Calculated properties

Calculations on MgHgZn₃Te₅ (R3m, #160) with DFT (r2SCAN) yield a theoretical largest gap near EF of 0.917 eV and a theoretical electronic gap between occupied and empty levels of 0.917 eV. Calculations on Ga₃Al₂N₂P₃ (I4̄m2, #119) with HSE12s yield a theoretical direct band gap of 0.795 eV and a harmonic average of the effective mass of holes over crystal directions of 0.309 mₑ. Calculations on TaPd₉In₂ (I4/mmm, #139) with HSE03 yield a D(E) averaged from about 0.4 eV below to about 0.4 eV above EF of 0.228 states/eV per atom. With DFT-LDA, we obtain for a neutral Si vacancy in FeAlSi (I4mm) (27-atom cell, from the pure elements) (remark: doubtful: it includes the strain energy of another functional's geometry) a defect formation energy of 0.0 eV. Calculations on the (010) facet of BaLaAgS₃ (P2₁/m, #11) (6.4-Å-thick slab) with hybrid DFT (HSE06) yield a surface energy per unit area of 0.7 J/m². With hybrid DFT (HSE06), we obtain for the neutral point defect Hgᵢ in Cd₅Hg₃Se₆Te₂ (P1, #1) (supercell size: 32 atoms) a theoretical electronic gap between occupied and empty levels of 0.190 eV. Calculations on the point defect W_Mo in Zn₂Mo₃O₈ (P6₃mc, #186) (1 out of 6) with DFT (PBEsol) (remark: doubtful: this method may have relaxed the cell to another structure than the given one) yield a ΔE_sub of 0.0 eV. Calculations on Nb₄MoGe₃ (I4/mcm, #140) with DFT (PBEsol) yield a softest optical mode frequency at q = 0 (negative if unstable) of 94.84 1/cm. With DFT (r2SCAN), we obtain for a slab model of the (001) surface of La₅RuTe₄ (thickness: approx. 10 Å, indexing: ordered cell, substitution: Ir for outermost Ru) an electron work function of 3.1 eV. Calculations on K₄MgCdSn₂ (P6̄m2, #187) with DFT (PBEsol) yield a softest optical mode frequency at q = 0 (negative if unstable) of 34.19 1/cm. Calculations on Pt substituting for Cu in AuCuSi (F-43m) (1 in 8) with AM05 yield a D(E) averaged from about 0.4 eV below to about 0.4 eV above EF of 0.372 states/eV per atom. With WC, we obtain for a neutral Ge-on-Sn antisite in SnGe6 (P-1) (28-atom cell, Ge-rich) (remark: doubtful: it includes the strain energy of another functional's geometry) a defect formation energy of 0.1 eV. Calculations on the (110) facet of CaScSe₂ (P4/mmm, #123) (11.2-Å-thick slab) with hybrid DFT (HSE06) yield an electron work function of 2.3 eV. With SCAN+rVV10, we obtain for the point defect Ge_In in Hf₄ZnInC₂ (P6̄m2, #187) (1 out of 4) (remark: doubtful: it includes the strain energy of another functional's geometry) a ΔE_sub of -0.2 eV. Calculations on TiSn₂TaS₈ (P2/m, #10) with r2SCAN+D3(BJ)-ATM yield a volume per atom of 22 Å³/atom. Calculations on LaCo₄B (P6/mmm, #191) with PBEsol+SOC yield a D(E) averaged from about 0.4 eV below to about 0.4 eV above EF of 1.161 states/eV per atom, a highest spin magnetic moment among all atomic sites of 1.553 μB and a maximum absolute local orbital moment of 0.122 μB. With DFT (r2SCAN), we obtain for the point defect Ni_Co in SrCo₂Ga₃ (Cmcm, #63) (1 out of 8) a unit-cell parameter a of 10.13 Å, a cell length b of 7.625 Å, a unit-cell parameter c of 5.220 Å, an average distance from the dopant site to its 8 nearest neighbors of 2.491 Å and a per-atom volume change ΔV/V0 of 0.142 %. Calculations on the (101̄1) facet of Fe₃Ga₂ (R3̄m, #166) (10.1-Å-thick slab) with PET-OMat-S (machine-learned potential) yield a surface energy per unit area of 1.5 J/m². Calculations on Pb₃Zr₂SnO₉ (Cm, #8) with LAK yield an electron effective mass of 0.38 mₑ. Calculations on CaNi₄AsP₂ (P4/mmm, #123) with DFT-LDA yield a D(E) averaged from about 0.4 eV below to about 0.4 eV above EF of 0.648 states/eV per atom. Calculations on Zn₄Se₅O₃ (P4̄3m, #215) with revTPSS yield a D(E) averaged from about 0.4 eV below to about 0.4 eV above EF of 0.959 states/eV per atom. With r2SCAN+D4, we obtain for As substituting for Be in BeO (P42/mnm) (1 in 16) a net μ_spin per cell of 1 μB and a highest spin magnetic moment among all atomic sites of 0.415 μB. With DFT (PBEsol), we obtain for NbV₄W₅ (P4/mmm, #123) a second-order elastic constant C33 of 403.4 GPa, a second-order elastic constant C44 of 57.93 GPa, an isotropic Poisson ratio (VRH) of 0.372, a polycrystalline longitudinal sound velocity of 5.090 km/s, a polycrystalline shear wave velocity of 2.300 km/s and a Debye temperature (elastic) of 315.7 K. With DFT (r2SCAN), we obtain for Ba₂CaGeTe₄ (P2/m, #10) a volume per atom of 37 Å³/atom.